{"formula": "CuF6NiSr", "sg": "C2", "case": "(1 0 0) surface plane, film 5.4 angstroms in thickness", "xc": "HLE16", "largest single-site spin moment (m_max) [μB]": 1.619}
{"formula": "Mo2NiRh", "sg": "I4/mmm", "case": "(1 0 0) surface plane, film 7.5 angstroms in thickness", "xc": "r²SCAN+rVV10", "vacuum work function [eV]": 4.46}
{"formula": "AgAs2CuIn4Te4", "sg": "C222", "xc": "DFT-PBEsol", "remark": "doubtful: it relaxed to a cell whose proportions differ from the given one's by over 8%", "G_Hill [GPa]": 19.34, "E_VRH [GPa]": 51.44, "highest zone-center phonon frequency of the computed cell [1/cm]": 206.2, "excess enthalpy over a mechanical mixture of I-4m2 CuIn2AsTe2 and I-4m2 AgIn2AsTe2 [meV per atom]": 0.248, "Poisson's ratio (Voigt–Reuss–Hill average)": 0.330, "polycrystalline longitudinal elastic wave velocity v_l [km s⁻¹]": 3.590}
{"formula": "Ba2Si", "sg": "Pnma", "case": "(0 0 1) surface plane, film 14.9 angstroms in thickness", "xc": "WC", "remark": "doubtful: it includes the strain energy of another functional's geometry", "specific surface energy [J m⁻²]": 0.45}
{"formula": "Au8Ca3Sn3", "sg": "P-1", "case": "neutral gold antisite on the tin site (Au_Sn) (8-fold site), 28-atom host supercell", "xc": "DFT-r2SCAN", "mean radial shift ⟨Δr⟩ of the defect's first neighbours (negative if inward) [angstrom]": 0.015, "largest host-atom relaxation distance [angstrom]": 0.142}
{"formula": "CaIr2Zn4", "sg": "I4/mmm", "case": "(1 0 1) surface plane, film 4.1 angstroms in thickness", "xc": "HSEsol", "calculated energy gap [eV]": 0.00}
{"formula": "Y3Ni2Zn", "sg": "P4/mmm", "case": "(101) surface, 6.5 Å film", "xc": "PET-OMat-S (machine-learned potential)", "specific surface energy [J m⁻²]": 1.25}
{"formula": "FMnS5", "sg": "P1", "case": "nanosheet, layer count 1", "xc": "rVV10", "ΔH_f [eV atom⁻¹]": -0.49}